According to r2SCAN+rVV10, P43212 ZnP2(001) on Immm LiC(101), fit 2 has an ideal work of separation (W_sep) of 0.629 J/m2, a d_min (film–substrate) of 2.01 Å and a dipole potential step across the interface of 1.51 eV.